Calculated properties

GeSe$_{2}$ (amorphous), one CH4 molecule
functional: transition-state theory on PBE0-D3(BJ) on r2SCAN+rVV10 geometries
remark: not checked against measurements; a learned potential made the glass; uncertain by an order of magnitude or more; a real film may be far more permeable; in some cells the gas only turns or shifts at the saddle, or the barrier is only a lower bound for its path, or a lower path may be missing
log₁₀[P/(mol m⁻¹ s⁻¹ Pa⁻¹)] for the dilute gas at 25 °C, 5-cell median: -28.4
log₁₀[P/(mol m⁻¹ s⁻¹ Pa⁻¹)] for the dilute gas at 200 °C, 5-cell median: -23.3
log₁₀[P/(mol m⁻¹ s⁻¹ Pa⁻¹)] for the dilute gas at 400 °C, 5-cell median: -20.6

pristine Pt(111), ordered monolayer of the alkyne C20H38 (R-C≡CH → RCC* + ½ H2, R = octadecyl), 5 molecules per nm², 1 per cell
functional: rev-vdW-DF2
tail gauche bond count: 0 per cell
mean number of adsorbate–substrate bonds: 5 per molecule
avg. bond length, adsorbate C to substrate Pt: 2.08 angstrom

Si(001) with an overlayer of Si$_{4}$O$_{5}$N$_{2}$, Si atom (bonded to 1 S at 2.13 Å and 3 Si at 2.31 to 2.34 Å; bonded to the added S; 1.3 Å into the Si from the interface) at a Si dangling bond (backed by three Si, a model of the Pb1 centre) with added SH (charge 0; 0.4 Å into the Si from the interface) in a stack
functional: HSE06
remark: one small model of the interface
IAO atomic charge of silicon in the electronic ground state: 0.09 e

the reaction Ir(Me-amd)(CO)2* → Ir(CH3NC(CH3)NCH2)(CO)2* + H* on Ir(111) precovered with 23.0 B per nm², 1.61 nm² cell, Me-amd: N,N'-dimethylacetamidinate
functional: rev-vdW-DF2
remark: this method missed its lab check on clean surfaces' barriers; the surface itself rearranges; the layer rearranges into a lower form than its reference; the search may have missed a lower arrangement of the layer
E$_{TS}$ − E(gas-phase reactant): -1.95 eV

amorphous ternary oxide containing indium and zinc in a mole ratio of 5 to 1, O atom (bonded to 4 In; 3.35 Å from the defect) (the higher in coupling of 2 such) at an O vacancy with one H 3.7 Å away (charge -1; as H on metal; the missing O was bonded to 3 In; the metals nearest to the vacant site are In at 1.9 Å, In at 2.0 Å, In at 2.4 Å, In at 2.7 Å and Zn at 4.0 Å)
functional: HSE06 on r2SCAN geometries
remark: such values missed their lab check; a learned potential made the glass; the structure isn't a minimum in HSE06; it may ionize in a larger cell; metals trap two of the electrons, and in HSE06 such forms are almost never as stable as charge +1
C_Q(¹⁷O): 2.87 MHz

hydroxylated monoclinic ZrO$_{2}$(001) surface with a bridging OH density of 7.5 nm⁻², reaction O-H* + AlCl3 → O-AlCl2* + HCl (first ligand exchange), 1.07 nm² cell
functional: RPBE//r2SCAN+rVV10
remark: r2SCAN+rVV10 missed its lab check on barriers; a higher saddle may lie on the way; a lower path may exist
kinetic barrier, largest minimum-to-TS energy rise: 0.68 eV
relative energy of the transition state (zero = separated reactants): -0.30 eV
E$_{rev}$‡, largest minimum-to-saddle rise: 0.59 eV
effective energy barrier including the desorption step (largest climb from any state to any later state): 0.76 eV

Si vacancy near the Al$_{2}$O$_{3}$/4H-SiC(0001) interface, 5.9 Å into the 4H-SiC from interface 1, the Si face, (0001), of 4H-SiC against Al2O3, at a site bonded to 4 C
functional: r2SCAN
remark: one site in one model; the same calculation in HSE06 missed its lab check
U_eff (q = -2): 0.32 eV
U_eff (q = -3): 0.47 eV

β-Si3N4(0001) with 6.0 NH2 and 6.0 NH per nm², band of the symmetric C-H stretch of CH2 bonded to two C (one mode per cell) at the reacting site after the step N-H* + Si(nPr)(OMe)3 → N-Si(nPr)(OMe)2* + MeOH, 1.5 nm² cell
functional: r2SCAN+rVV10
remark: not checked against measurements; the product may have lower forms
IR band intensity per simulation cell (electric field along the surface normal): 5.2 km/mol